Simulation summary

compound & space group & case & functional & remark & result \\
\hline
rhombohedral perovskite LAO & - & vacancy–nitrogen defect pair (Vac_{Al}–N_{O}), charge +2, C1 symmetry, local vibrational mode: the 3rd highest of 3 found about its light atoms & r²SCAN & its lab check passed, but had no case like this & harmonic frequency 826 1/cm; harmonic wavenumber after ¹⁴N → ¹⁵N isotopic substitution at the defect N atom 821 1/cm \\
otherwise hydrogen-saturated 2×1 silicon (001) surface & - & band of the Ge-B stretch of BH2 bonded to Ge and Si (mixed with the bend of SiH bonded to B and two Si; skeletal bend at SiH bonded to B and two Si; the lower in wavenumber of 2 such; one mode per cell) at the reacting site after the step BH3(g) → BH2* + H* (at the two atoms of one dimer (bare Si and bare Ge)), cell covering 2.4 square nanometres & rev-vdW-DF2 & other bonds also changed, which the equation doesn't show; the product may have lower forms & harmonic vibrational frequency 513 1/cm \\
aluminum nitride & - & carbon–carbon defect pair (C_{N}–C_{N}), charge +4, Cs symmetry, local vibrational mode: the only one, mainly a stretch of C-C & HSE06 at r²SCAN's lattice & - & harmonic frequency 1906 1/cm \\
bare InAs(110) & - & band of the Hf-Cl stretch of Cl bonded to Hf (the higher in wavenumber of 2 such; one mode per cell) at the reacting site after the step HfCl4 → HfCl3* + Cl*, cell covering 1.6 square nanometres & rev-vdW-DF2 & the product may have lower forms & harmonic vibrational frequency 394 1/cm \\
β-phase Si3N4 (0001) surface with areal densities of 6.0 NH2/nm² and 6.0 NH/nm² & - & band of the skeletal bend at CH bonded to two C and Ru (mixed with the antisymmetric Ru-C stretch of CH bonded to two C and Ru; the lower in wavenumber of 2 such; 2 modes per cell) at the reacting site after the step N-H* + RuCp2 → N-Ru(C5H5)* + CpH, cell covering 1.5 square nanometres & PBEsol & such values missed their lab check in r2SCAN+rVV10; the product may have lower forms & intensity-weighted band center in the harmonic approximation 568 1/cm \\
O/Ir(111) at θ = 1/4 ML, fcc hollow sites, (2×2) & - & band of the Ir-H stretch of IrH bonded to 9 Ir (one mode per cell) at the reacting site after the step Pt(MeCp)Me3 → C9H15Pt* + H* (Pt(MeCp)Me3 dissociates at a C-H bond of the ring's methyl), cell covering 1.0 square nanometres & PBEsol & such values missed their lab check in r2SCAN+rVV10; the product may have lower forms & harmonic vibrational frequency 2173 1/cm \\
OH-terminated amorphous InGaZnO4 (6.9 OH nm⁻²) & - & band of the O-H stretch of weakly hydrogen-bonded OH bonded to two Zn (one mode per cell) at the reacting site after the step O-H* + O-AlCl2* → (O)2AlCl* + HCl (earlier: AlCl3 monomer binds at O-H and loses Cl as HCl), cell covering 1.2 square nanometres & PBEsol & such values missed their lab check in r2SCAN+rVV10; one small patch, and a learned potential made the glass; other bonds also changed, which the equation doesn't show; the product may have lower forms & harmonic vibrational frequency 3441 1/cm \\
bare GaN(10-10) & - & band of the antisymmetric Ga-N stretch of N bonded to three Ga and Hf (mixed with the skeletal bend at Ga bonded to four N; the 3rd highest in wavenumber of 3 such; 3 modes per cell) at the reacting site after the step Hf(NMe2)4 → Hf(NMe2)3* + NMe2*, 1.0 nm² cell & PBEsol & the product may have lower forms & intensity-weighted band center in the harmonic approximation 478 1/cm \\
α-cristobalite SiO2(101) with 4.9 single silanols per nm² & - & gain peak (mostly the antisymmetric Si-O stretch of O bonded to two Si) in the infrared difference spectrum (after less before, reacting groups only, field normal to the surface, 20 cm-1 line width) of the step O-SiMe3* + Si2Cl6 → O-Si(SiCl3)Cl2* + SiMe3Cl (earlier: SiMe3(NMe2) binds at O-H and loses NMe2 as HNMe2; SiCl3 = trichlorosilyl), 1.6 nm² cell & r²SCAN+rVV10 & such values missed their lab check in r2SCAN+rVV10; the product may have lower forms & harmonic vibrational frequency 1119 1/cm \\
alpha-aluminum oxide & R-3c & silicon–calcium defect pair (Si_{Al}–Ca_{Al}), charge -2, C1 symmetry, local vibrational mode: the only one, mainly a stretch of O-Si & r²SCAN & its lab check passed, but had no case like this & harmonic frequency 940 1/cm; ω_harm (defect ²⁸Si → ³⁰Si) 935 1/cm; ω_harm (¹⁶O→¹⁸O, one O at 1.66 Å from defect Si) 916 1/cm \\
bare W(110) & - & band of the antisymmetric C-H stretch of CH3 bonded to Si and W (2 modes per cell) at the reacting site after the step SiMe3(NMe2) → SiMe3* + NMe2*, 1.1 nm² cell & rev-vdW-DF2 & such values missed their lab check in r2SCAN+rVV10; the product may have lower forms & intensity-weighted band center in the harmonic approximation 3010 1/cm \\
germanium (100)-(2×1) surface with one SH group and one hydrogen atom per dimer and the groups lined up on one side of the row & - & band of the S-H stretch of SH bonded to Ge and Hf (one mode per cell) at the reacting site after the step S-H* + HfCl4 → S-HfCl3* + HCl, cell covering 1.3 square nanometres & PBEsol & the product may have lower forms & harmonic vibrational frequency 2557 1/cm \\